DFT results

* tetragonal Mg₂ScY₃ (P4/mmm), (1 0 1) surface, 3.5 Å film: HSE06 hybrid DFT (remark: doubtful: it includes the strain energy of another functional's geometry) γ_surf 1.14 J m⁻²
* orthorhombic FeGeNb (Pnma), (0 1 0) surface, 5.7 Å film: r2SCAN+rVV10 (remark: doubtful: it includes the strain energy of another functional's geometry) γ_surf 2.77 J m⁻²
* monoclinic HLuOSe (P2₁/m), (1 0 0) surface, 15.2 Å film: DFT (PBEsol) γ_surf 0.52 J m⁻²
* hexagonal BaSe₃Ta (P6₃/mmc), (10-10) surface, 12.3 Å film: GAM (remark: doubtful: it includes the strain energy of another functional's geometry) γ_surf 0.17 J m⁻²
* trigonal CsF₆FeGa (P312), (11-20) surface, 8.1 Å film: DFT (PBEsol) γ_surf 0.33 J m⁻²
* orthorhombic Hg₃STe₂ (Imm2), (0 1 0) surface, 20.1 Å film: PET-MAD-S 1.6 (machine-learned potential) γ_surf 0.16 J m⁻²
* tetragonal CdFrP (P4/nmm), (1 0 1) surface, 8.0 Å film: HSE06 hybrid DFT γ_surf 0.37 J m⁻²
* cubic In₂Pt (Fm-3m), (3 1 1) surface, 3.8 Å film: r2SCAN meta-GGA γ_surf 1.08 J m⁻²
* hexagonal CCrMo₂N₂ (P-6m2), (11-20) surface, 7.0 Å film: BLYP (remark: doubtful: it includes the strain energy of another functional's geometry) γ_surf 2.03 J m⁻²
* tetragonal Nb₂Ru₃Ti (P4/mmm), (1 0 1) surface, 11.6 Å film: rev-vdW-DF2 (remark: doubtful: it includes the strain energy of another functional's geometry) γ_surf 2.74 J m⁻²
* RbTlI2 (R3m), (11-20) surface, 7.4 Å film: r2SCAN+SOC (remark: doubtful: it includes the strain energy of another functional's geometry) γ_surf 0.16 J m⁻²
* tetragonal ordered W₁.₅Mo₀.₅Cr (P4/mmm), (1 1 0) surface, 4.3 Å film: HSE12+SOC (remark: doubtful: it includes the strain energy of another functional's geometry) γ_surf 3.64 J m⁻²
* tetragonal TiW₂ (I4/mmm), (0 0 1) surface, 9.5 Å film: r2SCAN+SOC γ_surf 4.62 J m⁻²
* orthorhombic GeS₂ (Fdd2), (0 1 0) surface, 15.0 Å film: TPSS (remark: doubtful: it includes the strain energy of another functional's geometry) γ_surf 0.21 J m⁻²
* orthorhombic GeMgYb (Pnma), (1 0 0) surface, 14.4 Å film: DFT (PBEsol) γ_surf 1.05 J m⁻²
* YTi2Ru3 (P4/mmm), (110) surface, 6.6 Å film: DFT (PBEsol) γ_surf 2.22 J m⁻²
* trigonal Co₂CuTi₃ (P-3m1), (10-10) surface, 7.2 Å film: EAM (force field) γ_surf 1.85 J m⁻²
* tetragonal AlPo₂Tl (I4/mcm), (1 0 1) surface, 8.1 Å film: r2SCAN meta-GGA γ_surf 0.34 J m⁻²
* monoclinic Br₄Cl₂HfIn₂ (C2/m), (0 0 1) surface, 11.9 Å film: DFT-LDA (remark: doubtful: it includes the strain energy of another functional's geometry) γ_surf 0.07 J m⁻²
* LaO2 (Amm2), (010) surface, 7.4 Å film: DFT-LDA (remark: doubtful: it includes the strain energy of another functional's geometry) γ_surf 1.33 J m⁻²
* trigonal BeTe₃Zn₂ (P3m1), (11-20) surface, 8.4 Å film: r2SCAN meta-GGA γ_surf 0.31 J m⁻²
* tetragonal AgAu₆In₂ (P4₂/mnm), (1 0 0) surface, 17.8 Å film: HSE06 hybrid DFT (remark: doubtful: it includes the strain energy of another functional's geometry) γ_surf 0.98 J m⁻²
* orthorhombic ordered W₀.₅Mo₀.₅ (Cmme), (0 1 0) surface, 8.9 Å film: EAM (force field) γ_surf 2.36 J m⁻²
* monoclinic Ca₃Ga₂Pt₄ (C2/m), (0 1 0) surface, 4.2 Å film: DFT (PBEsol) γ_surf 1.09 J m⁻²
* tetragonal HfSnZr (P4/nmm), (1 0 0) surface, 10.2 Å film: DFT (PBEsol) γ_surf 1.94 J m⁻²
* monoclinic PtZnZr₄ (C2/m), (1 0 0) surface, 10.9 Å film: PET-OMAD-S (machine-learned potential) γ_surf 1.99 J m⁻²
* tetragonal Rh₃Ru (P4/mmm), (1 1 0) surface, 3.8 Å film: DFT (PBEsol) γ_surf 2.98 J m⁻²
* rhombohedral Au₂CuSr (R-3m), (10-10) surface, 5.1 Å film: r2SCAN+SOC (remark: doubtful: it includes the strain energy of another functional's geometry) γ_surf 0.95 J m⁻²
* tetragonal Si₂TaTi₂ (P4/mbm), (1 0 0) surface, 10.0 Å film: DFT (PBEsol) γ_surf 2.91 J m⁻²
* Y2IrSi2 (C2/m), (010) surface, 4.2 Å film: DFT (PBEsol) γ_surf 1.80 J m⁻²
* tetragonal Au₄GaSb₂Sn (I4/mmm), (1 0 0) surface, 14.0 Å film: HSE06 hybrid DFT (remark: doubtful: it includes the strain energy of another functional's geometry) γ_surf 0.38 J m⁻²
* tetragonal HfNbTa (I4mm), (1 0 0) surface, 6.7 Å film: r2SCAN meta-GGA γ_surf 2.26 J m⁻²